First-principles data

Q: What does DFT (r2SCAN) give for Hf3S4 (space group Cmmm)?
A: The enthalpy of formation is -1.64 eV/atom.

Task: estimate the DFT (r2SCAN) result for tetragonal gadolinium oxytelluride (space group I4/mmm, no. 139).
Answer: enthalpy of formation -3.19 eV/atom

Q: What does DFT (r2SCAN) give for ZrTiCr4 (space group P-3m1)?
A: The enthalpy of formation is 0.15 eV/atom.

Task: estimate the DFT (r2SCAN) result for orthorhombic Co₅Al₆ (space group Immm, no. 71).
Answer: enthalpy of formation -0.46 eV/atom

Q: What does DFT (r2SCAN) give for orthorhombic Sc₃Ge₂S (space group Immm, no. 71)?
A: The enthalpy of formation is -1.25 eV/atom.

Q: What does DFT-PBEsol give for tetragonal CaMn₄Al₈ (space group I4/mmm, no. 139)?
A: The enthalpy of formation is -0.24 eV/atom.

Q: What does DFT (r2SCAN) give for MgZn3O4 (space group Cm)?
A: The enthalpy of formation is -1.95 eV/atom.

Task: estimate the DFT (r2SCAN) result for monoclinic NdMg₂RuO₆ (space group Pc, no. 7).
Answer: enthalpy of formation -2.51 eV/atom

Task: estimate the DFT (r2SCAN) result for Sc4Ir3 (space group R-3m).
Answer: enthalpy of formation -0.99 eV/atom

Task: estimate the DFT (r2SCAN) result for orthorhombic Mn₃Al₂B₂ (space group Cmmm, no. 65).
Answer: enthalpy of formation -0.35 eV/atom

Q: What does DFT (r2SCAN) give for Ti4GaC2 (space group R-3m)?
A: The enthalpy of formation is -0.77 eV/atom.

Q: What does r²SCANh give for orthorhombic Ca₄Sn₃O₁₀ (space group Cmce, no. 64)?
A: The enthalpy of formation is -2.33 eV/atom.

Q: What does DFT (r2SCAN) give for orthorhombic Zr₄ZnO₂ (space group Cmcm, no. 63)?
A: The enthalpy of formation is -1.70 eV/atom.

Task: estimate the DFT (r2SCAN) result for trigonal ZrAl₄C₄ (space group P3̄m1, no. 164).
Answer: enthalpy of formation -0.39 eV/atom

Q: What does hybrid DFT (HSE06) give for cubic spinel zinc indate?
A: The enthalpy of formation is -1.58 eV/atom.

Q: What does DFT (r2SCAN) give for tetragonal Cu₄ZrSe₄ (space group I4̄2m, no. 121)?
A: The enthalpy of formation is -0.59 eV/atom.